HSE06 predicts that a neutral Sn-on-As antisite (site 1 of 2) in Sn2AsTe (P-3m1) (36-atom cell, from the pure elements) (remark: doubtful: it includes the strain energy of another functional's geometry) has a defect formation energy of 0.29 eV.